Calculated properties

trigonal Zr8Al4CN3 in No. 164, substitutional phosphorus on the nitrogen site (site 2 of 2), 1 out of 9 by SG4 (remark: doubtful: it includes the strain energy of another functional's geometry) → substitutional energy 2.03 eV
ZrTiSn, slab cut parallel to the (001) plane, approximately 8 Å thick, indexed in the ordered unit cell, with Pb on the outermost Sn sites by WC → DOS within ~0.2 eV of EF 1.474 states/eV per atom